First-principles data

[B3LYP-D4/C-PCM with 12 explicit outer waters] [Al(C₆H₁₃NO₄)(OH)(H₂O)₄]2+ (solvent: water), octahedral, singlet, ligand bound by 1 carboxyl O, protonated at alcohol O ×2 and amine N; ligand, in any protonation state: bicinate: mean bond length from Al to the ligand's carboxyl O = 1.929 Å, mean bond length from Al to hydroxide = 1.823 Å, mean bond length from Al to water = 1.930 Å, number of hydrogen bonds donated to the outer waters = 8, number of hydrogen bonds accepted from the outer waters = 4
[harmonic transition-state theory on r²SCAN+rVV10//rev-vdW-DF2] surface step Ru(CH₂CHCHCH₂)* + O* → Ru(CH₂CHCHCH)* + OH* on the (0001) face of ruthenium (remark: the same calculation in rev-vdW-DF2 missed its lab check on barriers): log10 of the forward rate constant in s⁻¹ (200 °C, per site at unit coverages) = -2.9, log10 of the forward rate constant in s⁻¹ (300 °C, per site at unit coverages) = 0.0, log10 of the forward rate constant in s⁻¹ (400 °C, per site at unit coverages) = 2.0, log10 of the backward rate constant in s⁻¹ (300 °C, per site at unit coverages) = 3.8
[CCSD(T)//ωB97X-D3(BJ)] gas-phase ligand-exchange reaction TaI₅ + AlCl₃ → TaClI₄ + AlCl₂I (remark: not checked against measurements): reaction enthalpy at 298 K = 1.9 kJ/mol
[r2SCAN] Ge (Fd-3m) with In on 1.85% of the Ge sites (8.1×10²⁰ cm⁻³), periodic array of neutral dopants, at the undoped r2SCAN lattice, conduction band edge taken at L (remark: not checked against measurements): change from spin-orbit coupling in the Fermi level's depth in the band (undoped host with as many holes in rigid bands) = 0.090 eV
[transition-state theory on RPBE//r²SCAN+rVV10] α-cristobalite SiO2(101) with 4.9 single silanols per nm², reaction O-Hf(NEtMe)3* + H2O2 → O-Hf(NEtMe)2(OOH)* + HNEtMe (co-reactant's ligand exchange; following O-H* + Hf(NEtMe)4 → O-Hf(NEtMe)3* + HNEtMe; the grafted Hf is bonded to one O and one OH of the surface), 1.63 nm² cell (remark: r2SCAN+rVV10 missed its lab check on barriers; a barrierless path may exist): log10 of the rate constant of crossing the barrier in s⁻¹ (from the adsorbed state, 100 °C) = 8.6, log10 of the rate constant of crossing the barrier in s⁻¹ (from the adsorbed state, 200 °C) = 9.3, log10 of the rate constant of crossing the barrier in s⁻¹ (from the adsorbed state, 300 °C) = 9.8, log10 of the rate constant of crossing the barrier in s⁻¹ (from the adsorbed state, 400 °C) = 10.1
[rev-vdW-DF2] the reaction CH2CHCH2* → CH2CHCH* + H* on Co/Si-terminated CoSi(100) precovered with 13.7 Si per nm², 1.17 nm² cell (remark: not checked against measurements; the surface itself rearranges; the layer rearranges into a higher form than its reference, and a lower one may exist): reaction energy (each species adsorbed separately) = 0.31 eV
[ωB97M-V//ωB97X-D3(BJ)] gaseous HfCp(OH)2, name: (cyclopentadienyl)dihydroxohafnium: change in the cation's energy on relaxing from the neutral's geometry = -0.12 eV
[r²SCAN with HSE06 band edges] sinoite (disilicon dinitride oxide), Ag-on-Si substitution, in the growth that favours it most, with chemical potentials relative to the elements of 0 eV for Ag and -1.69 eV for Si (remark: not converged with the cell's size; an unsure finite-size correction; not checked against measurements): formation energy with Fermi level at valence band top (charge -3) = 18.57 eV, formation energy with Fermi level at valence band top (charge -4) = 25.29 eV, formation energy with Fermi level at valence band top (charge -5) = 31.95 eV
[HSE06 on r²SCAN geometries] amorphous In-Ga-Zn oxide (In:Ga:Zn = 3:1:1), O atom (bonded to 1 In, 1 Ga and 2 Zn; 3.94 Å from the defect) at interstitial H (charge -1; as H on metal; nearest metals In at 1.9 Å, In at 1.9 Å, Ga at 2.7 Å, Zn at 3.0 Å and Zn at 3.0 Å) (remark: such values missed their lab check; a learned potential made the glass; usually not the lowest form at this charge; includes a lasting rearrangement of the glass): quadrupole coupling C_Q of ¹⁷O = -3.60 MHz
[PBEsol ΔSCF on r²SCAN+rVV10 geometries] clean β-Si₃N₄(101̄0) slab, Cl atom (bonded to Si of the surface; one of 2 alike) of reacted HfCl4 (split into Cl2Hf (on N and Si) and 2 × Cl (on Si)), coverage 0.76 per nm² (remark: not checked against measurements; other products may be lower): core-level Cl 2p3/2 binding-energy shift (relative to Cl bonded to Hf in gaseous HfCl4) = -0.76 eV
[ωB97M-V//ωB97X-D3(BJ)] gaseous InH2(NiPr2), name: (diisopropylamido)dihydridoindium: N 2p share of the orbital emptied by vertical ionization = 72 %, C 2p share of the orbital emptied by vertical ionization = 13 %, In 5p share of the orbital emptied by vertical ionization = 7 %, root-mean-square radius of the orbital emptied by vertical ionization = 1.6 Å
[r²SCAN+rVV10] bare Cu(111) slab, Si atom (bonded to H and 3 C) of intact adsorbed SiHMe3, coverage 1.14 per nm²: bond length Si-H = 1.55 Å, bond length Si-C = 1.86 Å, height above the adsorbate-free surface's top heavy atom = 3.1 Å
[HISS] Si dangling bond back-bonded to three N atoms near the interface of Si₃N₄ on the polar faces of GaN, 1.0 Å into the amorphous Si3N4 from interface 2, the N face, (000-1), of GaN against Si3N4, total charge 0, reaction: Si• + H2 → Si-H + H (remark: one path at one site in one model; the products have a lower arrangement; not checked against measurements): reverse barrier = 0.17 eV, reaction energy (final less initial state) = 0.40 eV
[harmonic transition-state theory on rev-vdW-DF2] RuCl(CO)* ⟶ RuCl* + CO* dissociation on the mixed Ru/Si-terminated (110) facet of RuSi (CsCl type) (remark: this method missed its lab check on barriers): log10 of the forward rate constant in s⁻¹ (200 °C) = 4.0, log10 of the forward rate constant in s⁻¹ (300 °C) = 5.4, log10 of the forward rate constant in s⁻¹ (400 °C) = 6.4, log10 of the backward rate constant in s⁻¹ (300 °C, per site at unit coverages) = 7.3
[optB88-vdW//rev-vdW-DF2] SiN(C(CH₃)(NCH₃))(CH₃) on NiSi₂(111) with Si termination (remark: the same calculation in rev-vdW-DF2 missed its lab check): formation energy (against CH4(g), NH3(g), SiH4(g) and H2(g)) = 3.20 eV
[HSE06-D3(BJ)//r²SCAN+rVV10] clean Ge(001)-(2×1) surface with Si as the topmost atomic layer, reaction SiH2Cl2(g) → SiH2Cl* + Cl* (dissociative adsorption; the two halves go to the two atoms of one dimer) at whichever two nearby dimer atoms give the lowest path (bare Si and bare Si), 2.56 nm² cell (remark: not checked against measurements): adsorption energy before reaction (negative if bound) = -0.55 eV, reaction energy (from the separated reactants to the product) = -2.45 eV, reaction energy (from the separated reactants to the product, at the best site found) = -2.54 eV